[HSE06] In6Ga2Bi (C2/m), (010) surface, 7.0 Å film: E_vac − EF = 3.94 eV
[optB88-vdW] Ca2Pt2Pd2P3 (I-4m2), (100) surface, 8.2 Å film: E_vac − EF = 4.42 eV
[PBEsol] intermetallic Fe3Pt4Ni2(100) surface (C2/m), film thickness 7.8 Å: E_vac − EF = 4.77 eV
[MS-PBEl] intermetallic YZr2Ga, (110)-oriented slab, approximately 8 Å thick, indexed in the unit cell of the ordered structure: E_vac − EF = 3.03 eV
[r2SCAN] Pt2GaSi (P21/m), (001) surface, 6.2 Å film: E_vac − EF = 3.95 eV
[HSE06] SnTe5 (tin telluride), (100)-oriented slab, t ≈ 11 Å, outermost Te atoms replaced with S: E_vac − EF = 5.95 eV
[HSEsol] Cr2Pd2C (chromium palladium carbide), (10-11)-oriented slab, slab thickness of about 7 Å, indexed in the ordered cell, Cr atoms nearest the surface replaced with Ti: E_vac − EF = 3.92 eV
[HSE06+D3(BJ)] NiSe2 (P-3m1), sheet, 2 layers (remark: doubtful: this k-mesh is coarse for a metal): E_vac − EF = 4.96 eV
[PBEsol] intermetallic Ta2VRu5(100) surface (Pbam), film thickness 8.0 Å: E_vac − EF = 4.26 eV
[PBEsol] CoNiSi2 (cobalt nickel silicide) (Pmc21), (010) slab, film thickness 11.5 Å: E_vac − EF = 4.25 eV
[LDA] titanium disulfide (C2/m), two-dimensional (2D) nanosheet, 3 ML: E_vac − EF = 6.05 eV
[WC] intermetallic MgRh2Al(110) surface (P4/mmm), film thickness 10.6 Å: E_vac − EF = 4.28 eV
[r2SCAN] intermetallic TaPd2Zn, (110)-oriented slab, ~8 Å thick: E_vac − EF = 4.51 eV
[r²SCAN+SOC] intermetallic Sr2MgAu(110) surface (P4/mmm), film thickness 16.1 Å: E_vac − EF = 2.58 eV
[LDA] VMo2B2 (vanadium molybdenum boride) (P4/mbm), (101) slab, film thickness 9.6 Å: E_vac − EF = 4.36 eV
[r2SCAN] intermetallic Ba5ZnIn2, (010)-oriented slab, slab thickness of about 7 Å, indexed in the ordered cell, Ba atoms nearest the surface replaced with Sr: E_vac − EF = 2.50 eV